DFT results

| formula | space group | theory | remark | result |
|---|---|---|---|---|
| Ca₁₁Al₁₄O₃₂ | C2 | r²SCAN | signs depend on the cell's orientation | electrons' part of the Pockels coefficient (r12) 0.13 pm/V; electrons' part of the Pockels coefficient (r61) 0.13 pm/V |
| InAl₂N₃ | Cc | r²SCAN | signs depend on the cell's orientation | electrons' part of the Pockels coefficient (r33) -0.20 pm/V; electrons' part of the Pockels coefficient (r11) -0.18 pm/V |
| Al2TeS2 | I41md | r²SCAN and r²SCAN+rVV10 | signs depend on the cell's orientation | electrons' part of the Pockels coefficient (r51) 0.19 pm/V; electrons' part of the Pockels coefficient (r33) -0.16 pm/V; electrons' part of the Pockels coefficient (r13) 0.18 pm/V |
| MgBeSe2 | I-42d | r²SCAN | signs depend on the cell's orientation | electrons' part of the Pockels coefficient (r41) -0.63 pm/V; electrons' part of the Pockels coefficient (r63) -0.63 pm/V |
| CuAlTeS | Cc | r²SCAN | signs depend on the cell's orientation | electrons' part of the Pockels coefficient (r51) 0.44 pm/V; electrons' part of the Pockels coefficient (r13) 0.43 pm/V |
| ZnGaAlF₆ | P312 | r²SCAN | signs depend on the cell's orientation | electrons' part of the Pockels coefficient (r41) 0.00 pm/V; electrons' part of the Pockels coefficient (r22) -0.17 pm/V |
| GaAl₂N₃ | Cc | r²SCAN | signs depend on the cell's orientation | electrons' part of the Pockels coefficient (r62) 0.26 pm/V; electrons' part of the Pockels coefficient (r21) 0.26 pm/V; electrons' part of the Pockels coefficient (r13) -0.18 pm/V |